First-principles data

scandium hafnium antimonide (ScHf2Sb) (Cmcm, #63); DFT (r2SCAN); incompressibility: 94 GPa
Hg2ZnTe3 (Cc), (101) surface; r2SCAN+rVV10; surface energy: 0.3 J/m2
β-copper tetraborate, (010) surface plane; r2SCAN+U; surface energy: 0.7 J/m2
LiCaN (Pnma); r2SCAN+rVV10; incompressibility: 76 GPa
calcium palladium arsenide (Ca3Pd4As4) (Pmmm, #47); DFT (r2SCAN); E_f: -1.0 eV/atom
nickel selenide (Ni3Se8) (R-3, #148); DFT (PBEsol); incompressibility: 73 GPa
Mg2VO3 (P-3m1); HSE06 (on a learned potential's structures, which DFT didn't relax again where its forces were small, with any size correction from that potential's own relaxations, and in HSE06's lattice); HSE06 migration barrier of interstitial Cu along the lowest-energy path: 0.187 eV
lanthanum hafnate (La2Hf2O7) (P2_1/c, #14); DFT (r2SCAN); V/N: 16 Å³/atom